First-principles data

a-InGaZnO4 at a low density of 4.75 g/cm³, O atom (bonded to 2 In, 1 Ga and 1 Zn at 1.90 to 2.42 Å), quenched, defect-free, sample ID 5 / r²SCAN (remark: such values missed their lab check; a learned potential made the glass) / ¹⁷O C_Q -3.11 MHz / quadrupolar asymmetry parameter η_Q 0.81